| Crystal | Symmetry | Case | Method | Result |
|---|---|---|---|---|
| Ti3S5Se | P3m1 | Cl substituting for S (site 2 of 5), 1 in 20 | PBE+D3(BJ) | lattice constant a 3.380 Å; lattice constant c 16.92 Å; mean distance from the doped site to its 3 nearest neighbours 2.512 Å; change in volume per atom 1.010 % |
| Ga4TeSe2S | P3m1 | - | PBE+D3(BJ) | lattice constant a 3.818 Å; lattice constant c 15.98 Å |
| Ga4TeSe3 | P3m1 | - | PBE+D3(BJ) | lattice constant a 3.857 Å; lattice constant c 15.99 Å |
| 4H-ZnS | P6_3mc | substitutional indium impurity at the zinc site (site 1 of 2), substituted fraction x = 1/16 | DFT (PBEsol) | lattice constant a 3.816 Å; lattice constant c 12.56 Å; mean distance from the doped site to its 4 nearest neighbours 2.566 Å; change in volume per atom 2.900 % |